Calculated properties

At the RPBE level, P at the symmetric Σ9 (114)[11̄0] tilt GB in Cu (fcc) (0.92 solute atoms/nm²) (remark: the same calculation in r2SCAN missed its lab check; a lower structure may exist) shows a most negative segregation energy among the sites, from the most stable site in bulk Cu (negative = attractive) of -0.32 eV.